Simulation summary

near-interface oxygen vacancy in a-La2O3/a-SiO2 (4.6 Å from interface 2 in a-SiO2, coordinated by 2 Si) was studied in DFT-HSE06 (remark: one site in one model; one charge is only metastable; the defect moves or rebonds away from this site; includes a wider rearrangement of the stack; not converged with the cell's size; an unsure charge correction; this method missed its lab check), where its +2/+1 CTL referenced to the VBM of amorphous La2O3 equals 6.86 eV, its (+2/+1) charge transition level below the CBM of amorphous La2O3 equals -2.14 eV, its +2/+1 CTL referenced to the VBM of amorphous SiO2 equals 9.07 eV and its (+2/+1) charge transition level below the CBM of amorphous SiO2 equals -1.60 eV.